First-principles data

At the r2SCAN level, BaGdO2 in R-3m shows a total magnetic moment per atom of 0.00 Bohr magnetons per atom.
According to r2SCAN, ScZr3C2ON in Pm has a shear modulus G of 156 GPa and an E-modulus of 379 GPa.
At the r2SCAN level, Ce3GeTe2(001) surface in C2/m (remark: on (001), next to Ce) shows a r2SCAN E_act for NH3_ads dissociation of 1.00 eV, a NH3 dissociated-state energy with the fragments next to each other (r2SCAN meta-GGA) of -2.10 eV and a DFT-r2SCAN transition-state energy for bond cleavage in NH3 of -0.088 eV.
According to r2SCAN, a neutral N vacancy in ScTi2N2 in Immm has a M_tot(with vacancy) − M_tot(pristine) of 0.00 Bohr magnetons.
According to optB86b-vdW, Ge2As2Se5 in P-3m1 has a V/N of 22.7 Å^3/atom.
According to r²SCAN, against HSE06's band edges, K on Hg's site in HgCd2O3 in R-3m has a donor level below the CBM of 0.51 eV, an EA − EV of 0.81 eV and a distance of the deepest charge transition level from the closer band edge of 0.51 eV.
According to HSE06, AgTaN2 in I-42d has a calculated band gap Eg of 2.22 eV.
According to r2SCAN, CrCoPt2(101) surface in P4/mmm has an electron work function of 4.50 eV.
According to r2SCAN, the (112) surface of Ti5GeSi2 in I4/mcm has an electron work function of 3.44 eV.
At the HSE06 level, Mn2TiO6 in P-31m shows a calculated smallest valence-to-conduction band separation at the same k-point of 3.04 eV.
At the r²SCAN+U level, Fe2O2(TeO3) in P2_1/c shows a ΔHf of -1.50 eV atom⁻¹.
According to r2SCAN, Fe2RhPt4Cu in P4mm has a V/N of 14.0 Å^3/atom.
According to HSE06+D3, Cd3BeS4 in I-42m has a total magnetic moment per atom of 0.00 Bohr magnetons per atom.
According to r2SCAN, Y16CoW7O48 in P1 (remark: the magnetic order is undecided) has a maximum on-site magnetic moment of 1.54 Bohr magnetons, a magnetization of 0.04 T and an energy gain of the FM state over the most stable alternative spin configuration of 0.0 meV per magnetic atom.
At the r2SCAN level, Au5ZnGa in Cm shows a ΔHf of -0.11 eV atom⁻¹.
At the RPBE level, the (10-10) surface of AlIr2O6 in P321 shows an oxygen adsorption energy calculated with the RPBE functional of 1.94 eV, a chlorine adsorption energy calculated with the RPBE functional of 0.00 eV and a RPBE adsorption energy difference E_ads(O) − E_ads(Cl) of 1.94 eV.
At the r2SCAN level, L-Mg2NF shows a ΔHf of -2.02 eV atom⁻¹.
At the r2SCAN level, orthorhombic perovskite YInO3 shows a compression modulus of 165 GPa.
At the r²SCAN+rVV10 level, Ba5Re3O15I in P6_3cm shows a ΔHf of -2.58 eV atom⁻¹.
At the r²SCAN+rVV10 level, Mn2TiS6 in P-3m1 shows a compression modulus of 40 GPa.
At the DD-RSH-CAM with spin-orbit coupling level, Ag2ZnSiSe4 in I-4 shows a calculated band gap Eg of 2.39 eV.
According to r²SCAN+rVV10, Ag16Cd7Ge8WTe8Se24 in P1 has a ΔHf of -0.24 eV atom⁻¹.
According to HSE06, ZnMnF6 in Fm-3m has a calculated band gap Eg of 4.78 eV.
At the the study of adsorption in HSE06+D4 (starting from r²SCAN's structures) level, the (010) surface of Li4P2O7 in P-1 shows a H2O adsorption energy (HSE06+D4) of -0.73 eV, a NH3 adsorption energy (HSE06+D4) of -0.75 eV and a ΔEad(H2O) − ΔEad(NH3) from D4-corrected HSE06 of 0.02 eV.